Simulation summary

Mo₄SSe₆Te (Pm, #6), +1.5% strain applied along the [010] axis | PBE+D3(BJ) | maximum distance from S to its first-shell neighbors 2.420 Å | average lateral strain -0.285 %
antimony sulfide (C2/m, #12) | PET-OMAD-S+D3(BJ) (machine-learned potential) | formation energy per atom -0.37 eV/atom; vs measured: Sb2S3 (Pnma): formation enthalpy -157.7 kJ/mol (298 K)
ThGa12 (Fm-3m) | PBEsol (remark: without LO-TO splitting) | maximum zone-center phonon frequency (no LO-TO splitting) 322 1/cm
CdHg₅Te₆ (C2, #5) | LDA | formation energy per atom -0.13 eV/atom